First-principles data

Crystal & Symmetry & System & Method & Remark & Result \\
\hline
amorphous In-Zn oxide (In:Zn = 1:1) & - & O atom (bonded to 2 In and 2 Zn; 2.90 Å from the defect) (the higher in coupling of 2 such) at an O vacancy holding two H (charge 0; as two H on metals; the missing O was bonded to 4 In; nearest metals In at 2.1 Å, In at 2.1 Å, In at 2.3 Å, In at 2.5 Å and In at 3.5 Å) & LAK on r2SCAN geometries & such values missed their lab check; a learned potential made the glass; includes a lasting rearrangement of the glass; the sign means little, as η is near 1 & quadrupole coupling C_Q of ¹⁷O 3.32 MHz \\
h-BN-like bulk AlN (layers kept flat) with 6.25% of the cations replaced by Be and 2.08% of the N atoms removed for charge compensation & - & σ = 0, single SQS configuration, Al₄₅Be₃N₄₇ & r2SCAN+rVV10 & not checked against measurements & lattice constant a 3.277 Å; lattice constant c 4.137 Å \\
interstitial O₂ in amorphous In-Ga-O (In:Ga = 1:2) & - & site by a void, relaxed structure for q = 0: triplet O₂, zero metal coordination on each O & HISS & a learned potential made the glass; not checked against measurements, and a related check on crystals missed; one site in one model; includes a lasting rearrangement of the glass & transition level below conduction band (0/-2) 0.81 eV; transition level below conduction band (-1/-2) 0.65 eV \\
Ge3 Lu1 Ni1 & Cmmm, orthorhombic & after r2SCAN structural relaxation, unit cell with c < a < b & LAK + Boltzmann transport with a constant relaxation time & the same calculation in r2SCAN missed its lab check on Hall coefficients for a constant mean free path; a component's sign depends on the scattering that is assumed; so anisotropic that a polycrystal's value can lie far from the mean & ordinary weak-field Hall coefficient at 295 K (negative if electron-like) (field along a) 0.908 ×10⁻¹⁰ m³/C; ordinary weak-field Hall coefficient at 295 K (negative if electron-like) (field along b) 2.63 ×10⁻¹⁰ m³/C; ordinary weak-field Hall coefficient at 295 K (negative if electron-like) (field along c) 1.76 ×10⁻¹⁰ m³/C; ordinary weak-field Hall coefficient at 295 K (negative if electron-like) (averaged over directions) 1.76 ×10⁻¹⁰ m³/C \\
IrH(PF₃)₃(a) → IrH(PF₃)₂(a) + PF₃(a) on the iridium (111) surface & - & - & harmonic transition-state theory on rev-vdW-DF2 & this method missed its lab check on barriers; the saddle is mainly another motion than the bond's breaking & log10 of the forward rate constant in s⁻¹ (200 °C) 11.9; log10 of the forward rate constant in s⁻¹ (300 °C) 11.9; log10 of the forward rate constant in s⁻¹ (400 °C) 12.0; log10 of the backward rate constant in s⁻¹ (300 °C, per site at unit coverages) 6.6 \\
gaseous Si(CH2tBu)F3⁺ & - & doublet, in loosely held pieces, cation of: trifluoro(neopentyl)silane & ωB97X-D3(BJ) & - & Hirshfeld charge on the Si atom 0.59 e; least positive Hirshfeld charge on one F atom -0.19 e; most positive Hirshfeld charge on one F atom -0.18 e; Hirshfeld spin population on the Si atom 0.14; Hirshfeld spin population on each F atom 0.01 \\
amorphous Al2O3 on amorphous InGaZn4O7 & - & Al atom (bonded to 5 O at 1.82 to 1.97 Å; 2.6 Å from the defect's centre; 1.9 Å into the amorphous Al2O3 from the interface) at interstitial H (charge +1; 1.1 Å into the amorphous Al2O3 from the interface) in a stack & PBEsol ΔSCF on HSE06 geometries & atoms' shifts narrowly missed their lab check; one small model of the interface; the frozen core made Al's shifts 12% off in test molecules & core-level Al 2p binding-energy shift (relative to the same atom without the defect) 0.80 eV; initial-state part of the Al 2p shift (relative to the same atom without the defect) 0.79 eV; final-state (screening) part of the Al 2p shift (relative to the same atom without the defect) 0.01 eV \\
HF attack with Si–N bond breaking at the Si(OH)₂-NH site of a Si(OH)₂NH(SiH₂NH)₃ ring cluster representing silicon nitride in aqueous medium & - & with 3 extra explicit water molecules and 1 M etchant, via an associative route & r2SCAN-D4/SMD//B3LYP-D4 & this method missed its lab check; ωB97M-V's Si-N barriers are far below those from measured etch rates & Gibbs energy barrier at 25 °C (largest rise from the reactants or any minimum reached first) 42.0 kJ/mol; log10 of the Eyring rate per bond in s⁻¹ (25 °C, 1 mol/L of etchant) 5.4 \\
α-Al₂O₃ & R3̄c, rhombohedral & carbon substituting for oxygen, charge 0, spin 1, about C2 symmetry, nucleus: O with 4 Al at 1.85 to 2.06 Å, 2.6 Å from the atom with the most spin, mean of 2 alike & PBEsol on HSE06 geometries & - & isotropic ¹⁷O hyperfine coupling a -13.2 MHz; axial ¹⁷O hyperfine coupling b (A∥ = a + 2b) -5.04 MHz; quadrupole coupling eQVzz/h of ¹⁷O 2.26 MHz; net spin on the atom (in its Voronoi cell) 0.062 electrons \\
rearranged SiH₂I₂⁺ → SiHI₂⁺ + H (gas phase) & - & - & ωB97M-V//ωB97X-D3(BJ) & not checked against measurements & dissociation energy at 0 K 1.74 eV \\
surface reaction Al(C₂H₅)₂(ads) + RhCl(PF₃)₂(ads) → Al(C₂H₅)₂Cl(ads) + Rh(PF₃)₂(ads) on Al/Rh-terminated RhAl(110) & - & - & rev-vdW-DF2 & this method missed its lab check; only an estimate, as no saddle converged & activation barrier from the separately adsorbed reactants 0.33 eV \\
low quartz (SiO₂) & - & carbon-potassium pair (C_Si–Kᵢ), charge +1, atom: O with 1 C at 1.43 Å, 1 Si at 1.66 Å and 1 K at 2.39 Å, 1.4 Å from the defect & PBEsol ΔSCF on r2SCAN geometries & such values missed their lab check & core-level O 1s binding-energy shift (relative to the perfect crystal) 1.28 eV \\
Si-Cl cleavage in Si(SiH₃)₃-Cl by F⁻ (halogen-etched Si cluster model, aqueous) & - & with 6 extra explicit water molecules and 1 M etchant, via an associative route & ωB97M-V/C-PCM//B3LYP-D4 & this method missed its lab check; rough, as its top isn't a saddle & Gibbs energy barrier at 25 °C (largest rise from the reactants or any minimum reached first) 38.3 kJ/mol; log10 of the Eyring rate per bond in s⁻¹ (25 °C, 1 mol/L of etchant) 6.1 \\
reaction [Pd(H₂O)₄]²⁺ + C₆H₅N₃ ⇌ [Pd(C₆H₅N₃)(H₂O)₃]²⁺ + H₂O in aqueous solution & - & ligand, in any protonation state: benzotriazole & ωB97M-V/SMD//B3LYP-D4 with no outer waters & this method missed its lab check; the method's mean absolute error on like measurements is 8.1 log units & log10 of the binding constant at 25 °C 8.2; standard Gibbs energy of reaction at 25 °C -46.9 kJ/mol \\
reaction Rh(acac)(cod)* → Rh(cyclo[CH2CH2CHCHCH2CHCHCH])(acac)* + H* on Rh(111) & - & acac: acetylacetonate, cod: 1,5-cyclooctadiene & rev-vdW-DF2 & - & C-H distance in the transition state (breaking bond) 1.54 Å; magnitude of the transition state's imaginary frequency (rigid slab) 825 cm-1; net Bader charge on the adsorbate in the transition state -0.40 e; zero-point correction to the forward barrier -0.19 eV \\
gaseous SeCl(OMe) & - & name: chloro(methoxo)selenium & CCSD(T)//ωB97X-D3(BJ) & not checked against measurements & vertical ionization energy 9.04 eV; adiabatic ionization energy 8.74 eV; vertical electron affinity 0.06 eV; adiabatic electron affinity 1.65 eV; anion vertical detachment energy 3.53 eV \\
Si-I & - & tin diffusing interstitially, path: the lowest for long-range travel, charge +2 & PBEsol & the same calculation in r2SCAN missed its lab check & migration volume (positive if pressure raises the barrier) -5.3 Å³; slope of the migration barrier with tensile biaxial strain in the (001) plane 37 meV/%; slope of the migration barrier with tensile strain under uniaxial stress along [110] (minimum over orientations) -2 meV/%; slope of the migration barrier with tensile strain under uniaxial stress along [110] (maximum over orientations) 36 meV/% \\
monoclinic HfO2 & P21/c & Cd on Hf's site, net spin 1 μB at charge -1 and 0 μB at charge -2 & r2SCAN & one charge is never the lowest (negative U) & mass-weighted displacement ΔQ between the charge states (-1/-2) 2.45 amu^½ Å; largest displacement of an atom between the charge states (-1/-2) 0.18 Å \\
gas-phase reaction MoF4(OH) → MoF4 + OH & - & - & r2SCAN-D4//PBE0-D3(BJ) & not checked against measurements & bond dissociation enthalpy at 298 K 354.7 kJ/mol \\
reactant complex (RC) of HfI₄(g) + cyclo[NHSiH₂NHSiH₂](g) → Hf(NHSiH₂NHSiH₂I)I₃(g) & - & singlet; second reactant: a molecular model of a silazane ring of two Si; surface modeled: silicon nitride & PW6B95-D3(BJ)//ωB97X-D3(BJ) & not checked against measurements; a structure keeps a stray imaginary mode & enthalpy at 298 K relative to the separated reactants -92.3 kJ/mol \\
Mo(110), with half a layer of O in threefold hollows (2×1) & - & Si atom (bonded to 4 F, and to O of the surface) of intact adsorbed SiF4, coverage 0.89 per nm² & PBEsol ΔSCF on r2SCAN+rVV10 geometries & its lab check passed, but had no case like this; partly dissociated, with a bond stretched by over 18%; at best metastable, as a reacted form is lower & core-level Si 2p3/2 binding energy (from the Fermi level, calibrated to one measured line) 103.11 eV \\
β-Si₃N₄ & P6₃/m, hexagonal & phosphorus-phosphorus pair (P_Si–P_Si), charge +1, spin 1/2, about C1 symmetry, nucleus: P with 4 N at 1.58 to 1.67 Å, part of the defect, 3.11 Å from the atom with the most spin & PBEsol on HSE06 geometries & this charge is never the stable one; the isotropic part lacks core polarization; in a test radical the isotropic part was over 25% off the all-electron value & isotropic ³¹P hyperfine coupling a 129 MHz; axial ³¹P hyperfine coupling b (A∥ = a + 2b) 16.5 MHz \\
the gas-phase dissociative ionization e⁻ + MoOF4 → MoOF3 + F⁺ + 2 e⁻ & - & - & B2GP-PLYP-D3(BJ)//ωB97X-D3(BJ) & not checked against measurements & thermochemical threshold energy at 0 K 21.82 eV \\
reaction In(O₂CH)(g) + e⁻ → In(g) + O₂CH⁺(g, rearranged) + 2e⁻ & - & - & PBE0-D3(BJ)//ωB97X-D3(BJ) & not checked against measurements & thermochemical threshold energy at 0 K 11.95 eV \\